Compound, System, Functional, Remark, Result
Si, "zinc–chromium complex (Zn_{Si}–Crᵢ), ground-state structure at each charge state q", r2SCAN meta-GGA, -, (0/1−) acceptor level above the valence band 0.67 eV; pressure coefficient of the energy separation from the VBM up to the (0/-1) level -1 meV/GPa; pressure coefficient of EC − ε(0/-1) -16 meV/GPa
3C-SiC, "tantalum at the carbon position (Ta_{C}), charge state +1, Ta relaxed off-center", HSE06 (partly with r2SCAN force constants) + T-matrix, "not checked against measurements; the defect's scattering is probably a little low; a charged defect's resonance can depend on the cell's size; from a small supercell, whose images affect the defect strongly", "lowest-lying phonon scattering resonance frequency, phase-shift derived, sharp or broad 3.7 THz"
CuAu-ordered GaAlAs₂, "interstitial iron atom (Feᵢ), ordered alloy, chemical potentials referenced to the elemental phases", rev-vdW-DF2 with HSE06 band edges, a lower state may be missing; not checked against measurements, formation energy for EF in the middle of the band gap 2.45 eV; preferred defect charge q with the electron chemical potential at mid-gap 0.00 e
(101) face of α-cristobalite (SiO₂) bearing 4.9 single silanols (≡Si–OH) per square nanometre, "reaction OH* + AcOH → OAc* + H2O (surface group's replacement), 1.63 nm² supercell", RPBE//r2SCAN+rVV10, not checked against measurements, activation energy Ea measured from the adsorbed state 1.48 eV; TS energy relative to isolated reactants 1.18 eV; reverse barrier height measured from the adsorbed product state 1.04 eV
a-HfO₂ (6.7 OH/nm²), "S atom (in a molecule with no bond to the surface; bonded to 3 O and C) of intact adsorbed MeSO3H, surface coverage 0.84 nm⁻²", PBEsol ΔSCF on r2SCAN+rVV10 geometries, "not checked against measurements; one small patch, and a learned potential made the glass; at best metastable, as a reacted form is lower", S 2p3/2 core-electron binding energy shift (ΔCEBE) from S attached to 3 O and one C in gaseous MsOH -1.66 eV
the aqueous cleavage of the Ge-H bond of GeH(SiH3)2-H (a cluster model of SiGe) by water (helped by H3PO4), "3 further explicit waters, etchant at 1 mol/L, direct path with no adduct", PBE0-D3(BJ)/SMD//B3LYP-D4, this method missed its lab check; the change with temperature is unreliable; ωB97M-V's barriers for Ge and SiGe are far above those from measured etch rates, "log10 k (Eyring, per bond, k in s⁻¹, 80 °C, 1 M etchant) -10.3; log10 k (Eyring, per bond, k in s⁻¹, 160 °C, 1 M etchant) -7.7"
gas-phase conversion of PtCl₂(CO)₂ to Pt(PH₂)Cl(CO)₂ via protonolysis by PH₃ with release of HCl, -, ωB97X-D3(BJ), -, r(Pt–Cl) of the reacting bond in the first reactant 2.28 Å; Pt–Cl Mayer bond order in the first reactant (reacting bond) 0.81; Pt Hirshfeld charge (first reactant) 0.33 e; reacting H-P bond distance in reactant 2 1.42 Å; H–P Mayer bond order in the second reactant (reacting bond) 0.98
surface reaction CH₄_ads → CH₃_ads + H_ads on single-crystal Ir(100), -, RPBE//rev-vdW-DF2, not checked against measurements, ΔE of reaction with adsorbates at infinite separation 0.02 eV